- δ-WN(11-20) slab (P-6m2), 7.1 Å film: DFT (PBEsol) surface energy γ 2.18 J m-2
- Ta2Nb2AsP3 (C2), Se substituting for As, 1 in 4: PET-OMat-S+D3(BJ) (machine-learned potential) energy of substitution -0.16 eV
- ordered Sn0.5Si0.5C (P3m1), N-on-C substitution (next to 3 Si and 1 Sn), 1 in 16: DFT (PBE) a-axis lattice constant 3.352 Å, c 10.99 Å, mean distance between the dopant and its 4 nearest neighbours 2.109 Å, atomic volume change ΔΩ/Ω0 -0.052 %
- ordered Na0.5Li0.5MgVO4 (Amm2): PW91 (remark: doubtful: it includes the strain energy of another functional's geometry) heat of formation -2.50 eV atom⁻¹